manganese cobalt germanide (MnCoGe) [Pnma]
functional: r2SCAN meta-GGA
rms Fermi velocity: 5.04 10⁵ m/s
squared plasma energy (ħω_p)² of the majority spin channel less that of the minority channel: 7.9 eV²

tantalum aluminum boride (TaAlB4) [P6/mmm]
functional: r2SCAN meta-GGA
rms Fermi velocity: 8.52 10⁵ m/s

MnPd2As [Fm-3m]
functional: r2SCAN meta-GGA
rms Fermi velocity: 6.30 10⁵ m/s
squared plasma energy (ħω_p)² of the majority spin channel less that of the minority channel: 7.7 eV²

nickel phosphide (Ni11P5) [P1]
functional: r2SCAN meta-GGA
rms Fermi velocity: 2.35 10⁵ m/s

hafnium titanium antimonide (HfTi2Sb) [I-4]
functional: r2SCAN meta-GGA
rms Fermi velocity: 1.40 10⁵ m/s

AlC2NSc2W2 [P63/mmc]
functional: r2SCAN meta-GGA
rms Fermi velocity: 2.11 10⁵ m/s

W2Re2Al11 intermetallic [P-1]
functional: r2SCAN meta-GGA
rms Fermi velocity: 4.08 10⁵ m/s

BaPtP [P-6m2]
functional: r2SCAN meta-GGA
rms Fermi velocity: 6.60 10⁵ m/s
difference between the largest and smallest ω_p from the r²SCAN meta-GGA: 4.46 eV

manganese rhodium arsenide (MnRhAs) [P-62m]
functional: r2SCAN meta-GGA
rms Fermi velocity: 2.48 10⁵ m/s
squared plasma energy (ħω_p)² of the majority spin channel less that of the minority channel: 0.0 eV²

B2C2Y [P4/mbm]
functional: r2SCAN meta-GGA
rms Fermi velocity: 7.59 10⁵ m/s
middle plasma frequency divided by the lowest: 1.0

Nb4CuGe3 [I4/mcm]
functional: r2SCAN meta-GGA
rms Fermi velocity: 3.20 10⁵ m/s

rubidium manganese selenide (RbMnSe2) [I-4m2]
functional: r2SCAN meta-GGA
rms Fermi velocity: 3.65 10⁵ m/s
squared plasma energy (ħω_p)² of the majority spin channel less that of the minority channel: 5.2 eV²